DFT results

vdW-DF-C09 predicts that Ca<sub>6</sub>NAsBi<sub>2</sub> in Fm-3m, cubic has a calculated energy gap of 0.4 eV.
r2SCAN meta-GGA gives Ir<sub>3</sub>GaGe<sub>2</sub> in P6/mmm, hexagonal (lattice parameters set to Co<sub>3</sub>GaGe<sub>2</sub> values) a D(E) averaged from about 0.2 eV below to about 0.2 eV above E<sub>F</sub> of 0.418 states/eV per atom.
DFT (PBEsol) predicts that Ni<sub>4</sub>Cu<sub>5</sub>Sn<sub>3</sub> in P3m1, trigonal (under biaxial strain of -0.5% in the (11-20) plane) has a calculated energy gap of 0.0 eV.
r2SCAN+D3(BJ) gives carbon diselenide (CSe<sub>2</sub>) in Pnma, orthorhombic a m<sub>e</sub>* of 1.27 m_e.
PET-OMat-S (machine-learned potential) predicts that monoclinic Ga2S3 in Cc (+3.6% biaxial strain in the (001) plane) has an energy relative to the unstrained structure of 10.03 meV/atom and a mean in-plane stress (negative in compression) of 1.950 GPa.
r2SCAN meta-GGA gives In<sub>3</sub>Ga<sub>2</sub>BSb<sub>6</sub> in P3m1, trigonal (under biaxial strain of +2% in the (11-20) plane) an a-axis lattice constant of 4.447 angstrom, a c-axis length of 22.16 angstrom, a D<sub>calc</sub> of 5.456 g/cm³, a nearest-neighbor distance averaged over all atoms of 2.646 angstrom, a shortest In–X distance (X in the first shell) of 2.782 angstrom and a maximum first-shell In–neighbour separation r<sub>max</sub> of 2.870 angstrom.
PET-MAD-S 1.6+D3(BJ) (machine-learned potential) predicts that LuSbO<sub>4</sub> in I4<sub>1</sub>/amd, tetragonal has a C<sub>44</sub> of 56.40 GPa, a Poisson's ratio from the Hill-averaged bulk and shear moduli of 0.331, a polycrystalline P-wave velocity of 5.436 km/s, a S-wave velocity of the polycrystalline material of 2.730 km/s and a Debye temperature Θ<sub>D</sub> from the average sound velocity of 378.6 K.
PET-OMat-S (machine-learned potential) predicts that FeMnSe<sub>3</sub> in P2<sub>1</sub>/m, monoclinic has an incompressibility of 46 GPa.
DFT-LDA gives Zr3InN2 in P63/mmc (at 16 GPa) a D(E) averaged from about 0.4 eV below to about 0.4 eV above E<sub>F</sub> of 0.473 states/eV per atom.
DFT (PBEsol) gives ZnSiSe in P3m1 (at 1 GPa) a D(E) averaged from about 0.2 eV below to about 0.2 eV above E<sub>F</sub> of 0.307 states/eV per atom and a Fermi velocity averaged over the Fermi surface of 9.227 10⁵ m/s.
r2SCAN meta-GGA predicts that TiCoPtZn in F-43m, cubic (remark: not the ground state) has a Debye temperature Θ<sub>D</sub> from the average sound velocity of 354.4 K.
B3PW91 gives Ba2AlBiO6 in Fm-3m a calculated energy gap of 1.7 eV.
HSE06+D3 predicts that AsS<sub>2</sub> in C2/m, monoclinic has a m<sub>e</sub>* of 0.56 m_e.
HSE06 hybrid DFT predicts that Zn<sub>2</sub>CrSe<sub>4</sub> in P-42m, tetragonal has a net spin moment of 0.3 μB per atom.
r2SCAN meta-GGA gives Y2AuZn3 in P4mm a volume of 20 Å³ per atom.
HSE06 hybrid DFT gives cubic spinel zinc gallium oxide a calculated energy gap of 4.3 eV.
vdW-DF2 predicts that Mg3InHf4Co6 in Pm has an enthalpy of formation of -0.2 eV atom⁻¹.
DFT-LDA predicts that ordered MoReS<sub>2.5</sub>Te<sub>1.5</sub> in P3m1, trigonal (remark: doubtful: it includes the strain energy of another functional's geometry) has an enthalpy of formation of -0.4 eV atom⁻¹.
DFT (PBEsol) gives CsNa<sub>2</sub>AsO<sub>4</sub> in I-42m, tetragonal a C<sub>33</sub> of 54.74 GPa, a C<sub>44</sub> of 18.02 GPa, a Poisson's ratio from the Hill-averaged bulk and shear moduli of 0.298, a polycrystalline P-wave velocity of 4.255 km/s, a S-wave velocity of the polycrystalline material of 2.284 km/s and a Debye temperature Θ<sub>D</sub> from the average sound velocity of 296.7 K.
PET-OMat-S (machine-learned potential) gives Ni<sub>5</sub>Ag<sub>3</sub>In<sub>4</sub> in P3m1, trigonal an enthalpy of formation of 0.0 eV atom⁻¹.
BEEF-vdW gives Zr<sub>2</sub>WTi<sub>2</sub>C<sub>5</sub> in R-3m, rhombohedral (remark: doubtful: it includes the strain energy of another functional's geometry) an enthalpy of formation of -0.7 eV atom⁻¹.
r2SCAN+rVV10 predicts that HfWVTe6 in P3m1 has a volume of 27 Å³ per atom.
SOGGA predicts that GaAs<sub>5</sub>Se<sub>6</sub>Te<sub>3</sub> in P3m1, trigonal (remark: doubtful: the gap is so narrow that the bands may be crossed or inverted) has a calculated energy gap of 0.0 eV.
DFT-LDA predicts that HfPtS<sub>3</sub>Te in P3m1, trigonal (+4.5% strain applied along the [0001] axis) has a volume of 22 Å³ per atom.